{"formula": "NbMoAl6", "sg": "P4/mmm", "case": "-1.5% uniaxial strain along [001]", "xc": "rVV10", "mean density of states in a window of roughly ±0.2 eV centred on E_F [states/eV per atom]": 0.515, "E_strained − E_unstrained [meV/atom]": 2.559, "uniaxial tensile stress (negative in compression) [GPa]": -3.483}
{"formula": "Sc3TaCo4", "sg": "P4/mmm", "case": "-1% biaxial strain in the (001) plane", "xc": "LDA", "mean density of states in a window of roughly ±0.2 eV centred on E_F [states/eV per atom]": 0.823}